| Formula | Case | Theory | Remark | Bare-surface work function Φ0 [eV] |
|---|---|---|---|---|
| (111) face of bare iridium | ordered monolayer of the amine C18H39N (R-NH2 → RNH2*, R = octadecyl), surface density 3.93 molecules per nm², 1 in each cell | r²SCAN+rVV10 on rev-vdW-DF2 geometries | not checked against measurements | 5.63 |